Crystal  Space group  System  Method  Remark  Result  expt.
Cd2MgSTe2  P3m1  -  PET-OMat-S (machine-learned potential)  -  lowest optical phonon at the zone centre (negative if imaginary) 27.12 cm⁻¹; mean lattice thermal conductivity at 300 K 4.306 W/(m K); lattice thermal conductivity across the c axis at 300 K 4.485 W/(m K); lattice thermal conductivity along the c axis at 300 K 3.950 W/(m K); mean lattice thermal conductivity at 300 K with a single isotope of each element 4.391 W/(m K)  -
Pt2AuCu5  No. 139  -  PBEsol  -  lowest optical phonon at the zone centre (negative if imaginary) 26.46 cm⁻¹; resistivity from phonons at 300 K (in the basal plane) 3.350 μΩ cm; resistivity from phonons at 300 K (along c) 2.927 μΩ cm; electron-phonon coupling constant λ 0.114; electrons' mean free path at 300 K 33.81 nm  -
B2 PdIn  -  +1.6% uniaxial strain along [110], other dimensions held  LDA  -  lowest optical phonon at the zone centre (negative if imaginary) 135.3 cm⁻¹  -
CsBaIrH6  No. 216  -  r2SCAN  -  lowest optical phonon at the zone centre (negative if imaginary) 71.20 cm⁻¹; mean electronic relative permittivity 3.369; long-wavelength refractive index (mean over directions) 1.836; birefringence (extraordinary less ordinary index) 0.000  -
ordered CdGe0.5Si0.5As2  No. 82  at 1.5 GPa  HSE06  -  lowest optical phonon at the zone centre (negative if imaginary) 48.41 cm⁻¹  -
Al7NP6  I-4m2  -  HSE06  -  lowest optical phonon at the zone centre (negative if imaginary) 83.48 cm⁻¹  -
ordered Mg0.2Hg0.8Se0.2Te0.8  No. 44  at 2 GPa  GAM  -  lowest optical phonon at the zone centre (negative if imaginary) 10.39 cm⁻¹  -
Na2MnSnCl6  No. 146  -  PBEsol  -  lowest optical phonon at the zone centre (negative if imaginary) 71.89 cm⁻¹  -
CaTlAlS4  Cmcm  -  PBEsol  -  lowest optical phonon at the zone centre (negative if imaginary) -32.70 cm⁻¹  -
HfZrTi2S8  P3m1  -3% uniaxial strain along [11-20]  rVV10  doubtful: the cells may differ in a second way, such as a distortion that only some of them made, so their differences needn't come from the stated change  lowest optical phonon at the zone centre (negative if imaginary) 19.51 cm⁻¹  -
ordered Hg0.8Mg0.2S  No. 160  -  PBEsol  -  lowest optical phonon at the zone centre (negative if imaginary) 19.47 cm⁻¹; lattice thermal conductivity across the c axis at 300 K 2.195 W/(m K)  -
CdHgZn2Te4  Cm  -1% uniaxial strain along [100]  Stillinger-Weber (force field)  -  lowest optical phonon at the zone centre (negative if imaginary) 46.68 cm⁻¹  -
Nb5Pt  No. 65  -  PBEsol  -  lowest optical phonon at the zone centre (negative if imaginary) 95.49 cm⁻¹  -
KNaCdTe2  I-4m2  -  WC  -  lowest optical phonon at the zone centre (negative if imaginary) 50.69 cm⁻¹  -
ordered In0.25Ga0.5Al0.25As  No. 12  -  PBEsol  -  lowest optical phonon at the zone centre (negative if imaginary) 57.17 cm⁻¹  -
yttrium(III) telluride  No. 70  -  PBEsol  -  lowest optical phonon at the zone centre (negative if imaginary) 33.98 cm⁻¹  -
ordered Ba0.5Ca0.5As  No. 187  -  PBEsol  -  lowest optical phonon at the zone centre (negative if imaginary) 96.74 cm⁻¹  -
wurtzite zinc sulfide  No. 186  +0.75% shear strain between [0001] and [1-100]  PBEsol  -  lowest optical phonon at the zone centre (negative if imaginary) 69.09 cm⁻¹; mean electronic relative permittivity 6.022; long-wavelength refractive index (mean over directions) 2.454  unstrained ZnS (phase not stated): refractive index = 2.36 (Ag-activated scintillator); unstrained ZnS (sphalerite, F-43m): electronic permittivity = 5.2
Ni5In  No. 65  -  r2SCAN  -  lowest optical phonon at the zone centre (negative if imaginary) 130.8 cm⁻¹  -
Ta2AlC MAX phase  No. 194  -1.2% biaxial strain in the (10-10) plane  PET-OMAD-S (machine-learned potential)  -  lowest optical phonon at the zone centre (negative if imaginary) 63.00 cm⁻¹  -
Al3PSb2  No. 156  +1.6% uniaxial strain along [0001]  PBEsol  -  lowest optical phonon at the zone centre (negative if imaginary) 35.46 cm⁻¹; mean lattice thermal conductivity at 300 K 18.74 W/(m K); lattice thermal conductivity across the c axis at 300 K 21.27 W/(m K); mean lattice thermal conductivity at 300 K with a single isotope of each element 18.99 W/(m K)  -
Cs2TiBr5I  I4mm  -1% biaxial strain in the (110) plane  PBEsol  -  lowest optical phonon at the zone centre (negative if imaginary) 28.30 cm⁻¹  -
ScRu3C  No. 221  -  SOGGA  -  lowest optical phonon at the zone centre (negative if imaginary) 132.4 cm⁻¹  -
In3Al2NSb4  No. 160  -  PET-OMAD-S (machine-learned potential)  -  lowest optical phonon at the zone centre (negative if imaginary) 24.10 cm⁻¹  -